First-principles data

Zn diffusion along the Σ3 (112)[1-10] symmetric tilt grain boundary in bcc Mo; r2SCAN meta-GGA (remark: this method missed its lab check); E_segr vs the solute in its ground-state site in bulk Mo (<0 = bound): -0.20 eV